Simulation summary

- AgOF(010) surface (C2/m, no. 12), 9.6 Å film: HISS (remark: doubtful: the cells may be in different spin or electronic states, so their differences needn't come from the stated change) calculated VBM–CBM gap 1.35 eV
- ZnInPS (R3m, no. 160): PET-MAD-S 1.6 (machine-learned potential) lowest q = 0 optical phonon frequency ν<sub>opt</sub> (minus sign if imaginary) 63.37 cm^-1
- TiFeCuAl(110) surface (F-43m, no. 216), 8.3 Å film: PBEsol (remark: doubtful) average nearest-neighbor distance 2.465 Å, separation of the film's two opposite outermost atomic planes 6.254 Å, minimum distance between any two atoms 2.385 Å
- Hf<sub>4</sub>ZrC<sub>5</sub> (I4/mmm, no. 139), Vac<sub>Hf</sub><sup>0</sup> center (site 2 of 2), 50-atom cell: HSE06 electronic density of states near the Fermi level (within about 0.4 eV) 0.169 states/eV per atom
- CN5H4Cl (Cc), Te substituting for Cl, 1 in 4: HSE06 (remark: doubtful: it relaxed to a cell whose proportions differ from the given one's by over 8%) substitution energy 3.25 eV
- Sr<sub>2</sub>AgGa<sub>3</sub> (Fmmm, no. 69), Zn<sub>Ga</sub> center (site 1 of 2), 1 in 18: PBEsol substitution energy 0.46 eV
- W<sub>3</sub>Si<sub>4</sub>(100) surface (I4/mmm, no. 139), 7.9 Å film: PBEsol surface energy 3.16 J/m^2
- Hf3ZrP3O (Imma): MACE-MPA-0 (machine-learned potential) formation enthalpy -1.48 eV atom⁻¹
- CaZrTi<sub>2</sub>O<sub>7</sub> (C2, no. 5), N<sub>O</sub> center (site 3 of 4), 1 in 21: r²SCAN cell spin magnetic moment 1 μ_B, largest single-site spin moment (m<sub>max</sub>) 0.665 μ_B
- Ba3GeO (Pnma), (001) surface, 14.9 Å film: TM (remark: doubtful: it includes the strain energy of another functional's geometry) surface energy 0.56 J/m^2
- Ru<sub>2</sub>RhAl<sub>3</sub> (P4/mmm, no. 123), Ag<sub>Rh</sub> center, 1 in 4: rMS-RPBEl (remark: doubtful: it includes the strain energy of another functional's geometry) substitution energy 1.64 eV
- Sr<sub>8</sub>ZnBi<sub>5</sub> (I-4, no. 82), H<sub>i</sub><sup>0</sup> center, 28-atom cell, from the pure elements: r²SCAN formation energy E<sub>f</sub> -0.70 eV
- WPd<sub>12</sub>(001) surface (Im-3, no. 204), 11.0 Å film: r2SCAN+SOC calculated VBM–CBM gap 0.00 eV
- Ca<sub>2</sub>AgO<sub>6</sub>At (R3, no. 146), Cl<sub>At</sub> center, 1 in 4: PBEsol substitution energy 4.34 eV
- D019 MoCo<sub>3</sub> (P6<sub>3</sub>/mmc, no. 194): PBEsol+DMFT largest persistent d-electron local moment in the paramagnet 0.245 μ_B, highest instantaneous on-site magnetic moment of the d electrons 1.765 μ_B
- YFeC (P4<sub>2</sub>/mmc, no. 131), Vac<sub>C</sub><sup>0</sup> center, 24-atom cell: TM electronic density of states near the Fermi level (within about 0.4 eV) 0.790 states/eV per atom, near-E<sub>F</sub> spin polarization -31.93 %, cell spin magnetic moment 10.31 μ_B, largest single-site spin moment (m<sub>max</sub>) 2.639 μ_B
- Pd3CuGa2 (P4/mmm), Pt substituting for Cu, 1 in 4: PBEsol electronic density of states near the Fermi level (within about 0.4 eV) 0.351 states/eV per atom
- WRu<sub>2</sub>(001) surface (I4<sub>1</sub>/amd, no. 141), 17.6 Å film: rev-vdW-DF2 E<sub>vac</sub> − E<sub>F</sub> 5.14 eV
- Ga5Al3AsSb7 (Pmm2), neutral Ga-on-Al antisite (site 2 of 3), 32-atom cell: r²SCAN average outward displacement of the defect's nearest neighbors -0.011 Å, largest displacement of a host atom 0.011 Å
- CaNi<sub>2</sub>P<sub>2</sub>O<sub>8</sub> (R-3, no. 148), Vac<sub>O</sub><sup>0</sup> center (1-fold site), 52-atom cell: PBEsol cell spin magnetic moment 0.000 μ_B, largest single-site spin moment (m<sub>max</sub>) 1.569 μ_B
- MgCoF5 (C2/c), neutral Co vacancy, 28-atom cell: r²SCAN (remark: not the ground state) cell spin magnetic moment 15 μ_B, largest single-site spin moment (m<sub>max</sub>) 3.381 μ_B
- TiCuAl (I4mm), neutral Ti vacancy, 27-atom cell: HSE06 electronic density of states near the Fermi level (within about 0.4 eV) 0.461 states/eV per atom
- Ti<sub>4</sub>MnSe<sub>8</sub> (I-4m2, no. 119), Vac<sub>Ti</sub><sup>0</sup> center, 26-atom cell: HSE06 electronic density of states near the Fermi level (within about 0.4 eV) 0.081 states/eV per atom, near-E<sub>F</sub> spin polarization 54.57 %, cell spin magnetic moment 9.999 μ_B, largest single-site spin moment (m<sub>max</sub>) 4.315 μ_B
- Rh<sub>2</sub>Pt<sub>3</sub>(110) surface (I4/mmm, no. 139), 5.8 Å film: HSE06 E<sub>vac</sub> − E<sub>F</sub> 5.50 eV
- NbPd2Al3 (P4/mmm), (101) surface, 5.6 Å film: MS-PBEl E<sub>vac</sub> − E<sub>F</sub> 4.37 eV
- Mg<sub>4</sub>In<sub>5</sub>Ga (P-1, no. 2), In<sub>Mg</sub><sup>0</sup> center (next to 1 Ga, 8 In and 3 Mg), 30-atom cell, from the pure elements: HSE06 (remark: doubtful: it includes the strain energy of another functional's geometry) formation energy E<sub>f</sub> 0.31 eV
- Li<sub>2</sub>MgCdBi<sub>2</sub> (P-4m2, no. 115), Ag<sub>Mg</sub> center, 1 in 4: r²SCAN (remark: doubtful) cell spin magnetic moment 0.406 μ_B, largest single-site spin moment (m<sub>max</sub>) 0.040 μ_B
- Hf<sub>2</sub>ZnC(11-20) surface (R-3m, no. 166), 4.9 Å film: PBEsol electronic density of states near the Fermi level (within about 0.2 eV) 0.945 states/eV per atom
- In<sub>8</sub>Te<sub>4</sub>Se<sub>3</sub>S (P3m1, no. 156), Br<sub>Te</sub> center (site 1 of 4), 1 in 12: HSE06+D3(BJ) (remark: doubtful: it includes the strain energy of another functional's geometry) substitution energy 0.41 eV
- AlB3As4 (R3m): PET-MAD-S 1.6 (machine-learned potential) cell volume per atom 15.8 Å^3/atom
- LaCoRhPt<sub>3</sub> (Imma, no. 74): r2SCAN+rVV10 (remark: not the ground state) electronic density of states near the Fermi level (within about 0.4 eV) 0.763 states/eV per atom, near-E<sub>F</sub> spin polarization -19.14 %, largest single-site spin moment (m<sub>max</sub>) 2.190 μ_B
- AuSn<sub>3</sub>Te<sub>4</sub> (R3m, no. 160): LDA electronic density of states near the Fermi level (within about 0.4 eV) 0.387 states/eV per atom